zinc-blende SiGe, pair made of antimony substituting for silicon and tin substituting for germanium (Sb_Si–Sn_Ge), an ordered alloy, charge +1, atom: Sb with 3 Ge at 2.60 Å and 1 Sn at 2.75 Å, part of the defect / HSE06 ΔSCF on r2SCAN geometries (remark: such values missed their lab check, which had only other elements; one k-point can split like atoms by about 0.3 eV) / Sb 3d core-level shift with respect to Sb_Si in the +1 charge state -0.11 eV
α-Ge, pair made of sulfur on a lattice site and antimony on a lattice site (S_Ge–Sb_Ge), at the measured lattice, charge +1, atom: Sb with 3 Ge at 2.61 to 2.62 Å and 1 S at 3.31 Å, part of the defect / PBEsol ΔSCF on r2SCAN geometries (remark: such values missed their lab check, which had only other elements; one k-point can split like atoms by about 0.3 eV) / Sb 3d core-level shift with respect to Sb_Ge in the +1 charge state -0.71 eV